Simulation summary

[r2SCAN meta-GGA] Mn2Cr3Li13Si10HF10(001) surface [P4mm], NM calculation: surface energy = 0.27 J/m²
[r2SCAN meta-GGA] alpha-tin selenide(210) surface: surface energy = 0.19 J/m²
[r2SCAN+rVV10] AlLi2B2(0001) surface [R-3m]: surface energy = 0.70 J/m²
[r2SCAN meta-GGA] AlLaSrSiO6(211) surface [F-43m]: surface energy = 1.30 J/m²